Calculated properties

compound, symmetry, functional, density of electronic states g(E) within roughly 0.4 eV on either side of the Fermi level [states/eV per atom]
A15 Mo₃Pt, "Pm3̄n, #223", rev-vdW-DF2, 1.002